{"compound": "Ga5Al3N8", "space_group": "P3m1", "system": "Hg_{Ga} defect (site 2 of 5), 1-in-15 replacement", "method": "r2SCAN+D3(BJ)-ATM", "net spin magnetic moment per cell [Bohr magnetons]": 0.999, "largest local spin magnetic moment μ_spin [Bohr magnetons]": 0.233}
{"compound": "Li2TaNbO6", "space_group": "R3", "system": "Hf substituting for Ta, 1 in 4", "method": "r²SCAN", "net spin magnetic moment per cell [Bohr magnetons]": 1, "largest local spin magnetic moment μ_spin [Bohr magnetons]": 0.155}
{"compound": "YScAl4N6", "space_group": "Cm", "system": "S_{N} defect (next to 3 Al and 1 Sc), 1-in-18 replacement", "method": "mBJ", "remark": "doubtful", "net spin magnetic moment per cell [Bohr magnetons]": 0.000, "largest local spin magnetic moment μ_spin [Bohr magnetons]": 0.001}
{"compound": "Ga5As4Sb", "space_group": "Cm", "system": "V_{Ga}^{×} defect (site 1 of 5), supercell size: 30 atoms", "method": "revPBE+D3", "remark": "doubtful: the moment doesn't fit the electron count, so bands are partly filled on this k-mesh", "net spin magnetic moment per cell [Bohr magnetons]": 0.554, "largest local spin magnetic moment μ_spin [Bohr magnetons]": 0.130}